First-principles data

When the surface reaction SiH$_{3}$CH$_{3}$(ad) → CH$_{3}$(ad) + SiH$_{3}$(ad) on Si-terminated Mo$_{3}$Si(110) after deposition of 8.9 Si atoms/nm² (slab area 1.35 × 10⁻¹⁴ cm² per cell) is calculated with RPBE//rev-vdW-DF2 (remark: the surface itself rearranges), the reverse activation barrier from the separately adsorbed products is 2.58 eV and the energy of the transition state relative to the gas-phase reactant is 1.82 eV.
When adsorbed Si$_{2}$H$_{6}$ → adsorbed SiH$_{3}$SiH$_{2}$ + adsorbed H on Co/Si-terminated CoSi(100) bearing 2.6 acac ligands per nm² (1.56 nm² cell, acac: acetylacetonate) is calculated with RPBE//rev-vdW-DF2, the reverse activation barrier from the separately adsorbed products is 0.50 eV and the energy of the transition state relative to the gas-phase reactant is 0.33 eV.